DFT results

Compound & Symmetry & Case & Theory & Remark & Result \\
\hline
solid Mo & Im-3m & etch reaction Mo(s) + CO(g) → Mo(CO)(g) & rev-vdW-DF2//r2SCAN+rVV10 & only r2SCAN+rVV10 has a lab check's verdict & energy change of the overall reaction per etched atom 5.62 eV \\
wurtzite AlN with Mg on 4.17% of the cation sites and Si on 4.17% of the cation sites & - & stress-free, one quasi-random Al44Mg2Si2N48 cell & DFT-HSE06 & not checked against measurements & lattice parameter a 3.107 Å; lattice constant c 4.972 Å \\
the gas-phase dissociation c-Si6H12⁻ → H11Si6⁻ (SMILES [SiH]1[SiH2][SiH2][SiH2][SiH2][SiH2]1) + H & - & parent molecule: cyclohexasilane & ωB97M-V//ωB97X-D3(BJ) & not checked against measurements & fragmentation energy at 0 K 1.32 eV \\
gas-phase dissociative ionization e⁻ + TaCl5(NCMe) → TaCl4(NCMe)⁺ + Cl + 2 e⁻ & - & NCMe: acetonitrile & B2GP-PLYP-D3(BJ)//ωB97X-D3(BJ) & not checked against measurements & thermochemical threshold E_th(0 K) 10.03 eV \\
yttrium-doped monoclinic ZrO2, S.G. P21/c, 6.25% cation-site doping, O-site vacancies 1.56% compensating and 3.12% uncompensated & - & cell and ions relaxed to zero stress, single Zr30Y2O61 SQS cell & DFT-HSE06 & not checked against measurements & mean static dielectric constant at fixed strain 18.9; ⟨ε_∞⟩ 4.76; minimum principal value of the static relative permittivity tensor at fixed strain 16.4; intermediate principal clamped static permittivity ε^S 19.3; largest principal static ε_r at constant strain 21.2 \\
organosilicate glass (SiCOH) with CH2 as a quarter of its bridges (modelled as Si32C16O48H32) & - & reaction Si-O + NH3 → Si-NH2 + H-O of one molecule with one Si-O bond, at one 1.62 Å bond picked as typical, with the attacked Si bonded to 4 O, and the leaving O to 2 Si at an angle of 136° to the bond & transition-state theory on r2SCAN+rVV10 & not checked against measurements; the glass is a bond-switching model; no tunnelling or back reaction & base-10 logarithm of the ZPE-inclusive rate prefactor in s⁻¹ at 25 °C 14.6; log₁₀ k (k in s⁻¹, from the reactant complex, 400 °C) -3.3; log10 of the reaction rate per bond in s⁻¹ at 400 °C, in equilibrium with the gas at 1 bar -10.3; base-10 logarithm of the ZPE-inclusive rate prefactor in s⁻¹ at 400 °C 13.4; log₁₀ k (k in s⁻¹, from the reactant complex, 900 °C) 3.5; log10 of the reaction rate per bond in s⁻¹ at 900 °C, in equilibrium with the gas at 1 bar -3.6 \\
reaction Mo(N(CH3)2)4* → Mo(N(CH3)2)3* + N(CH3)2* on Si-terminated tetragonal MoSi2(112) & - & - & RPBE//rev-vdW-DF2 & this method puts whole depositions too far uphill & reaction energy for separately adsorbed reactants and products -3.31 eV \\
NH2/NH-terminated amorphous Si3N4 (4.3 NH2/nm², 4.3 NH/nm²) & - & bis(ethylcyclopentadienyl)ruthenium adsorbed on a full inhibitor layer of butylamine (bound by BuNH2 → C4H11N*; 1.7 per nm²), less one molecule per cell,, 1.16 nm² periodic slab model & transition-state theory on HSE06-D3(BJ)//r2SCAN+rVV10 & not checked against measurements; one patch of a glass that a learned potential made; the slab has a lower form; with estimated vibrations & Arrhenius parameter E_a of molecular desorption at 250 °C 1.01 eV; log10(k_des/s⁻¹) for molecular desorption at 150 °C 6.2; log10(k_des/s⁻¹) for molecular desorption at 250 °C 8.5; log10(k_des/s⁻¹) for molecular desorption at 350 °C 10.0 \\
low-k organosilicate glass (SiCOH) with a 1:3 CH3:Si ratio (Si30C10O55H30 supercell) & - & reaction Si-CH3 + NH3 → Si-NH2 + CH4 of one molecule with one Si-CH3 bond, for one 1.83 Å Si–C bond selected for low transition-state energy, attacked Si coordinated by 3 O and 1 C, leaving C by 3 H and 1 Si, at 110°, 111° and 112° to the breaking bond & rev-vdW-DF2 on r2SCAN+rVV10 geometries & not checked against measurements; the glass is a bond-switching model & ΔE(free molecule + empty glass → pre-reaction complex) 0.16 eV \\
a shorted capacitor of wurtzite Al0.67Sc0.33N (0001) between Pt(111) electrodes & - & 8 cation planes thick, ordered alloy with zigzag chains of the rarer cation, at +1% biaxial strain, fcc Pt strained to fit the film, abrupt single-domain model & r2SCAN+rVV10 & not checked against measurements & min. principal electrode strain for lattice matching to the film (tensile > 0) 2.3 %; higher principal misfit strain in the electrode fitted to the film (+ tensile, − compressive) 2.8 % \\
lone O adatom on free-standing phosphorene-like (puckered) monolayer SnS & - & - & rev-vdW-DF2 & not checked against measurements & binding energy of the free neutral atom to the sheet (positive if bound) 3.98 eV \\
bare Mo(110) versus amorphous SiO2 with 4.1 Si-CH3 per nm² & - & initial uptake of MoCl5 after the inhibitor (dimethylamino)trimethylsilane (100 Pa; a full layer wherever it stays), precursor supplied at 10 Pa & transition-state theory on rev-vdW-DF2//r2SCAN+rVV10 (no better than guessing on published processes) & this method missed its lab check on sticking probabilities; first steps on ideal surfaces, not a film's selectivity; one patch of a glass that a learned potential made; the limits are for a further step that takes 1 s or no time; the slab may have a lower form; this approach missed its lab check on selectivity; uptake on Mo(110) may be too high & lower limit of log10 of the uptake rate on Mo(110) over that on methylated SiO2 (250 °C) 18.9; lower limit of log10 of the uptake rate on Mo(110) over that on methylated SiO2 (400 °C) 15.8; lower limit of log10 of the uptake rate on Mo(110) over that on methylated SiO2 (550 °C) 13.8; upper limit of log10 of the uptake rate on Mo(110) over that on methylated SiO2 (250 °C) 22.2; upper limit of log10 of the uptake rate on Mo(110) over that on methylated SiO2 (400 °C) 18.4; upper limit of log10 of the uptake rate on Mo(110) over that on methylated SiO2 (550 °C) 16.0 \\
unsupported (001) nanosheet comprising 12 cationic layers of orthorhombic Pca21-Hf0.5Zr0.5O2 & - & polar axis: c, ordering: alternate Hf and Zr planes, adsorbates per 26 Å²: 1 OH⁻ on positive face, 1 H⁺ on negative face & r2SCAN+rVV10 & not checked against measurements & average bond length d_avg in cation layer 1 counted from the face on the positive side of the polarization 2.086 Å; average bond length d_avg in cation layer 2 counted from the face on the positive side of the polarization 2.143 Å; average bond length d_avg in cation layer 3 counted from the face on the positive side of the polarization 2.141 Å; average bond length d_avg in cation layer 4 counted from the face on the positive side of the polarization 2.140 Å; average bond length d_avg in cation layer 5 counted from the face on the positive side of the polarization 2.140 Å; average bond length d_avg in cation layer 6 counted from the face on the positive side of the polarization 2.140 Å \\
CCO adsorbed on Pt(111) & - & - & rev-vdW-DF2 & - & shortest interfacial C–Pt bond, adsorbate C to surface Pt 2.03 Å; carbon–carbon bond length in the adsorbate 1.35 Å; C–O bond length in the adsorbate 1.16 Å \\
atomic H adsorbed on hydroxylated monoclinic HfO2(001), with 7.6 bridging OH per nm² & - & coverage 0.95 per nm² & r2SCAN+rVV10 & not checked against measurements & adsorption energy, negative when adsorption is favourable -0.52 eV; adsorption energy with respect to 1/2 H2(g) 1.81 eV \\
gas-phase ion-pair formation e⁻ + BH2(NHtBu) → BH2⁻ + NHtBu⁺ (rearranged) + e⁻ & - & - & B2GP-PLYP-D3(BJ)//ωB97X-D3(BJ) & not checked against measurements; a ground state's spin is unsure & thermochemical threshold E_th(0 K) 10.56 eV \\